* NaAlSeS in C2, #5: PBEsol modulus of rigidity (Hill average) 13.59 GPa, VRH Young's modulus 33.82 GPa, highest Γ-point phonon frequency of the simulation cell 474.3 1/cm, ΔH_mix relative to NaAlSe2 (C2/c) and NaAlS2 (C2/c) 5.698 meV/atom, ν_H 0.244, longitudinal sound velocity v_l (polycrystalline) 3.704 km s⁻¹
* B2 rhodium aluminide in Pm-3m, #221, +2% biaxial strain in the (111) plane, other dimensions held: r2SCAN theoretical bandgap 0.00 eV
* BaCa2S3 in Immm, #71: HSEsol polycrystalline shear wave velocity 3.188 km s⁻¹, Debye temperature derived from elastic moduli 356.7 K
* Al2BiSbTe4 in P2/m, #10, at 2 GPa: MACE-MPA-0 (machine-learned potential) (remark: doubtful: it relaxed to a cell whose proportions differ from the given one's by over 8%) softest optical mode frequency at q = 0 (negative if unstable) -64.47 1/cm
* Ga3AlAsSb3 in P3m1, -1% uniaxial strain along [11-20]: PET-OMAD-S (machine-learned potential) (remark: without LO-TO splitting) ω_max(Γ) 323 1/cm
* KNO3 in R3m, +1% biaxial strain in the (10-10) plane, other dimensions held: r2SCAN (remark: doubtful) m_e* 2.76 m_0
* Al5PSb4 in Imm2, #44: PBEsol volume 27.2 A^3/atom
* RbYS2 in R3m, #160: PBEsol formation energy -1.89 eV per atom